{"compound": "α-cristobalite SiO2(101) with 4.9 single silanols per nm²", "system": "C atom (in C7H9O3Ru; bonded to H, 2 C and Ru; one of 2 alike) of the adsorbed product of the step O-Ru(EtCp)* + O3 → O-Ru(EtCpO3)* (earlier: Ru(EtCp)(dmpd) binds at O-H and loses dmpd as Hdmpd; dmpd = 2,4-dimethylpentadienyl), coverage 0.61 per nm²", "method": "HSE06 ΔSCF on r2SCAN+rVV10 geometries", "remark": "not checked against measurements; the product may have lower forms", "core-level C 1s binding-energy shift (relative to C bonded to H, 2 C and Ru in gaseous Ru(EtCp)(dmpd), C-C 1.43 Å, C-Ru 2.22 Å) [eV]": 0.44}
{"compound": "hydroxylated (-111) facet of m-HfO2 bearing 2.3 terminal and 2.3 bridging OH groups plus 2.3 adsorbed H2O per nm²", "system": "C atom (in C2H6Ga; bonded to 3 H and Ga; one of 2 alike) of the adsorbed product of the step O-H* + GaMe3 → O-GaMe2* + CH4, coverage = 0.76/nm2", "method": "r2SCAN ΔSCF on r2SCAN+rVV10 geometries", "remark": "not checked against measurements; the product may have lower forms", "C 1s CLS (ref.: C bonded to 3 H and Ga in GaMe3 gas) [eV]": -0.94, "initial-state effect on the C 1s BE shift relative to the C atom bonded to 3 H and Ga in GaMe3 vapor [eV]": -0.07, "screening (final-state) component of the C 1s XPS shift relative to C bonded to 3 H and Ga in free Ga(CH3)3 molecules [eV]": -0.87}
{"compound": "hydroxylated α-Al2O3(0001), with 15.3 bridging OH per nm²", "system": "C atom (in a molecule with no bond to the surface; bonded to 3 H and N; one of 10 alike) of intact adsorbed Ta(NMe2)5, coverage 0.73 per nm²", "method": "PBEsol ΔSCF on r2SCAN+rVV10 geometries", "remark": "not checked against measurements", "core-level C 1s binding-energy shift relative to C bonded to 3 H and N in gaseous Ta(NMe2)5 [eV]": -0.84}